compound	space group	system	method	calculated band gap [eV]
LaZn3	P63/mmc	-	HISS	0.00
In2Ga2AsSbP2	Pm	at 0.5 GPa	r2SCAN+SOC	0.31
Tl2Ga2S3Te	P3m1	at 1.5 GPa	HISS	0.93
CdHgTe2	P-4m2	3 + 3 superlattice	DFT-LDA	0.00